DFT results

HSE06 ΔSCF on r2SCAN+rVV10 geometries predicts that a surface Ga atom (bonded to 4 O, and to N of the adsorbate; 2.0 Å below the adsorbate-free surface's top heavy atom) beside intact adsorbed Sn(NMe2)4 on bare non-crystalline InGaZnO$_{4}$ (areal coverage of 0.86 per square nanometer) (remark: its lab check passed, but had no case like this; one small patch, and a learned potential made the glass; its calibration, in a metal, may not carry over) has a Ga 2p3/2 core-electron binding energy (CEBE) from the adsorbate-free substrate's vacuum level on a scale anchored to one measured line of 1123.33 eV.

HSE06 ΔSCF on r2SCAN+rVV10 geometries predicts that a Ga atom (in C4H10Ga; bonded to 2 C, and to 2 O of the surface) of reacted GaEt3 (split into C4H10Ga (on Al and O) and C2H5 (on Al)) on bare alpha-Al$_{2}$O$_{3}$ (0001) (areal coverage of 0.73 per square nanometer) (remark: its lab check passed, but had no case like this; its calibration, in a metal, may not carry over; other products may be lower) has a Ga 2p3/2 core-electron binding energy (CEBE) from the adsorbate-free substrate's vacuum level on a scale anchored to one measured line of 1123.13 eV.

HSE06 ΔSCF on r2SCAN+rVV10 geometries gives a surface Ga atom (bonded to 3 As, and to Cl of the adsorbate; 0.5 Å below the adsorbate-free surface's top heavy atom) beside intact adsorbed HfCl4 on bare GaAs (110) substrate (areal coverage of 0.74 per square nanometer) (remark: its lab check passed, but had no case like this; its calibration, in a metal, may not carry over) a Ga 2p3/2 core-electron binding energy (CEBE) from the adsorbate-free substrate's vacuum level on a scale anchored to one measured line of 1122.06 eV.

HSE06 ΔSCF on r2SCAN+rVV10 geometries gives a surface Ga atom (bonded to 3 N; 0.3 Å below the surface's top heavy atom; one of 6 alike) of bare GaN (10$\bar{1}$0) substrate (remark: its lab check passed, but had no case like this; its calibration, in a metal, may not carry over) a Ga 2p3/2 BE (vs. E$_{vac}$, one-point calibration to experiment) of 1122.27 eV.

HSE06 ΔSCF on r2SCAN+rVV10 geometries gives a Ga atom (in C6H19GaHfN3O2; bonded to 2 O, and to 2 O of the surface) of the adsorbed product of the step Ga-O-H* + Hf(NMe2)4 → Ga-O-Hf(NMe2)3* + HNMe2 (earlier: GaMe3 binds at O-H and loses Me as CH4, then H2O replaces the grafted group's Me with OH, releasing CH4 (twice)) on α-cristobalite SiO$_{2}$(101) surface with 4.9 single silanol groups per nm² (areal coverage of 0.61 per square nanometer) (remark: its lab check passed, but had no case like this; its calibration, in a metal, may not carry over; the product may have lower forms) a Ga 2p3/2 core-electron binding energy (CEBE) from the adsorbate-free substrate's vacuum level on a scale anchored to one measured line of 1123.85 eV.

r2SCAN ΔSCF on r2SCAN+rVV10 geometries predicts that a surface Ga atom (bonded to 5 O; 1.9 Å below the surface's top heavy atom; one of 4 alike) of hydroxylated β-Ga2O3(010), with 5.8 terminal OH and 5.8 bridging OH per nm² (remark: its lab check passed, but had no case like this; its calibration, in a metal, may not carry over) has a Ga 2p3/2 BE (vs. E$_{vac}$, one-point calibration to experiment) of 1122.60 eV.